DFT results

decomposition of chemisorbed or physisorbed CH<sub>3</sub>CH<sub>2</sub>CH<sub>2</sub>CH<sub>2</sub> to surface-bound CH<sub>3</sub>CH<sub>2</sub>CH<sub>2</sub>CH and H on Al/Ir-terminated IrAl(110) by RPBE//rev-vdW-DF2 (remark: not checked against measurements) → reaction energy (each species adsorbed separately) -0.02 eV
surface reaction WF<sub>2</sub>(ads) + H(ads) → WF(ads) + HF(ads) on W(110) by RPBE//rev-vdW-DF2 (remark: this method puts whole depositions too far uphill) → reaction energy (each species adsorbed separately) 1.52 eV